Calculated properties

Zr<sub>2</sub>Ni contact to CdZnTe<sub>2</sub> (001); r²SCAN; interfacial energy -0.07 J/m²
Pt<sub>3</sub>Sn contact to SiGe (001); r²SCAN; interfacial energy -0.74 J/m²
NiSi on Si(001), with segregated In; r²SCAN; interfacial energy 1.38 J/m²
ScCo on diamond(110); r²SCAN; interfacial energy 3.52 J/m²